Task: estimate the PBE+D3(BJ) result for a two-dimensional crystal of 4H(b)-tantalum diselenide (layer count 3) (remark: doubtful).
Answer: cleaving energy 0.66 J/m2

Q: What does PBE+D3(BJ) give for a two-dimensional crystal of InSbSeTe₂ [#160] (thickness 1 layer)?
A: The cleaving energy is 0.46 J/m2.

Q: What does PBE+D3(BJ) give for a two-dimensional crystal of AsBiBrNa [#160] (layer count 3)?
A: The cleaving energy is 1.44 J/m2.

Task: estimate the rev-vdW-DF2 result for a two-dimensional crystal of bismuth sulfide [#166] (thickness 1 layer).
Answer: cleaving energy 0.29 J/m2

Q: What does rVV10 give for a two-dimensional crystal of MoTe₄W [#8] (thickness 1 layer)?
A: The cleaving energy is 0.44 J/m2.

Task: estimate the PET-OMat-S+D3(BJ) (machine-learned potential) result for a two-dimensional crystal of indium monotelluride [#194] (layer count 3).
Answer: cleaving energy 0.31 J/m2

Q: What does PET-OMat-S+D3(BJ) (machine-learned potential) give for a two-dimensional crystal of CuGaI₄ [#12] (layer count 2)?
A: The cleaving energy is 0.30 J/m2.

Task: estimate the DFT-LDA result for a two-dimensional crystal of boron nitride [#187] (layer count 4).
Answer: cleaving energy 0.19 J/m2

Q: What does r²SCAN+rVV10 give for a two-dimensional crystal of niobium oxide diiodide [#5] (thickness 1 layer)?
A: The cleaving energy is 0.26 J/m2.

Task: estimate the PBE+D3(BJ) result for a sheet of HfSSe [C2/m] (3 layers).
Answer: cleaving energy 0.42 J/m2

Task: estimate the DFT-LDA result for a two-dimensional crystal of carbon [#69] (layer count 4) (remark: doubtful: it includes the strain energy of another functional's geometry).
Answer: cleaving energy 0.13 J/m2

Q: What does PBE+D3(BJ) give for a sheet of 4H-SnS2 [P63mc] (4 layers)?
A: The cleaving energy is 0.34 J/m2.

Task: estimate the r²SCAN+rVV10 result for a sheet of α-SnSe [Pnma] (1 layer).
Answer: cleaving energy 0.50 J/m2

Q: What does rev-vdW-DF2 give for a two-dimensional crystal of boron arsenide [#194] (layer count 4)?
A: The cleaving energy is 0.33 J/m2.

Task: estimate the optB88-vdW result for a sheet of GeBiSbTe4 [R3m] (2 layers).
Answer: cleaving energy 0.43 J/m2

Q: What does PET-OMAD-S+D3(BJ) (machine-learned potential) give for a two-dimensional crystal of Hf₃Se₈Zr [#12] (layer count 2)?
A: The cleaving energy is 0.77 J/m2.

Q: What does PBE+D3(BJ) give for a two-dimensional crystal of molybdenum sulfide selenide [#164] (layer count 2)?
A: The cleaving energy is 0.53 J/m2.

Task: estimate the SevenNet-0+D3(BJ) (machine-learned potential) result for a sheet of Sb2SeTe2 [R3m] (3 layers).
Answer: cleaving energy 0.48 J/m2

Q: What does PBE+D3(BJ) give for a two-dimensional crystal of MoSeTe [#160] (thickness 1 layer)?
A: The cleaving energy is 0.59 J/m2.

Task: estimate the PBE+D3(BJ) result for a sheet of In2SeS [R3m] (2 layers).
Answer: cleaving energy 0.31 J/m2

Q: What does PBE+D3(BJ) give for a two-dimensional crystal of GeS₂Se₂Sn [#10] (layer count 3)?
A: The cleaving energy is 0.38 J/m2.

Q: What does PBE+D3(BJ) give for a two-dimensional crystal of N₂PbSi [#156] (layer count 3)?
A: The cleaving energy is 0.61 J/m2.

Q: What does r²SCAN+D3(BJ)-ATM give for a two-dimensional crystal of MoNbReS₆ [#8] (layer count 2)?
A: The cleaving energy is 0.32 J/m2.

Q: What does r²SCAN+D3(BJ) give for a two-dimensional crystal of rhombohedral antimony telluride [#166] (thickness 1 layer)?
A: The cleaving energy is 0.33 J/m2.